DFT results

C12H12DyNaO12 (C2221, #20) / r2SCAN+rVV10 / minimum hydrogen–oxygen bond distance d_min 0.97 Å / minimum hydrogen–carbon bond distance d_min 1.08 Å / minimum carbon–oxygen bond distance d_min 1.25 Å / distance between nearest carbon atoms 1.38 Å / minimum dysprosium–oxygen bond distance d_min 2.28 Å / minimum sodium–oxygen bond distance d_min 2.31 Å